Computed values

| compound | space group | case | method | remark | E$_{vac}$ − E$_{VBM}$ [eV] |
|---|---|---|---|---|---|
| CrCdO$_6$I | P312 | (11$\bar{2}$0) surface plane, 10.2 Å thick film | DFT-PBEsol | not the ground state | 5.38 |
| YTaN2O | Pmc21 | (010) surface, 18.4 Å film | HISS+SOC | - | 6.16 |
| YScAl$_2$N$_4$ | R3m | (11$\bar{2}$0) surface plane, 4.7 Å thick film | vdW-DF3-opt1 | - | 3.99 |
| Cs$_2$OsO$_2$Cl$_4$ | I4/mmm | (100) surface plane, 10.8 Å thick film | r2SCAN+rVV10 | - | 6.01 |
| SbSeCl | P21/m | sheet, 3 layers | rVV10 | - | 6.03 |
| SrHOI | P63mc | (11-20) surface, 8.4 Å film | HISS | - | 6.80 |
| UCrO$_4$ | P2$_1$/c | (001) surface plane, 10.7 Å thick film | DFT-PBEsol | - | 3.45 |
| ZrTeHI | R3m | 2D sheet, thickness of 2 layers | r2SCAN+D3(BJ) | doubtful | 3.44 |
| Cd3Zn2S3Te2 | I-4m2 | (100) surface, 8.4 Å film | DFT-PBEsol | - | 5.17 |
| K2ZnF4 | I4/mmm | (001) surface, 13.0 Å film | DFT-PBEsol | - | 5.39 |
| RbZnP | P6$_3$/mmc | (11$\bar{2}$0) surface plane, 6.1 Å thick film | r2SCAN+D4 | - | 3.76 |
| Pb$_2$SSe | Fmmm | (010) surface plane, 15.0 Å thick film | DFT-r2SCAN | - | 4.56 |